Computed values

compound & case & functional & remark & binding energy E$_b$ of the gallium 2p3/2 level with respect to the vacuum level of the surface without adsorbates (calibrated to one measured line) [eV] \\
\hline
bare β-Ga2O3(010) & surface Ga atom (bonded to 5 O; 1.7 Å below the adsorbate-free surface's top heavy atom) beside reacted SiCl4 (split into Cl2Si (on O) and 2 × Cl (on Ga)), coverage 0.73 per nm² & r2SCAN ΔSCF on r2SCAN+rVV10 geometries & its lab check passed, but had no case like this; the surface is metastable, as it has a lower form; its calibration, in a metal, may not carry over; other products may be lower & 1123.96 \\
clean GaAs(110) slab & surface Ga atom (bonded to 3 As, and to N of the adsorbate; 0.1 Å above the adsorbate-free surface's top heavy atom) beside the adsorbed product of the step SiH3(NiPr2) → SiH3* + NiPr2*, adsorption density 0.74 nm⁻² & PBEsol ΔSCF on r2SCAN+rVV10 geometries & its lab check passed, but had no case like this; its calibration, in a metal, may not carry over; the product may have lower forms & 1121.46 \\
α-cristobalite SiO$_2$(101) slab terminated by 2.4 Me3SiO and 2.4 OH groups per nm² of surface & Ga atom (bonded to 3 Cl, and to O of the surface) of intact adsorbed GaCl3, adsorption density 0.61 nm⁻² & HSE06 ΔSCF on r2SCAN+rVV10 geometries & its lab check passed, but had no case like this; one of several forms of this termination; its calibration, in a metal, may not carry over & 1123.98 \\
clean In$_{0.5}$Ga$_{0.5}$As(110) slab & surface Ga atom (bonded to 3 As, and to O of the adsorbate; 0.5 Å below the adsorbate-free surface's top heavy atom) beside intact adsorbed O3, adsorption density 0.69 nm⁻² & PBEsol ΔSCF on r2SCAN+rVV10 geometries & its lab check passed, but had no case like this; the alloy is an ordered stand-in; its calibration, in a metal, may not carry over; at best metastable, as a reacted form is lower & 1121.16 \\
bare GaN(10-10) & surface Ga atom (bonded to 3 N, and to Cl of the adsorbate; 0.2 Å below the adsorbate-free surface's top heavy atom; one of 2 alike) beside reacted SiHCl3 (split into Cl2HSi (on Ga and N) and Cl (on Ga)), coverage 1.01 per nm² & HSE06 ΔSCF on r2SCAN+rVV10 geometries & its lab check passed, but had no case like this; its calibration, in a metal, may not carry over; other products may be lower & 1122.00 \\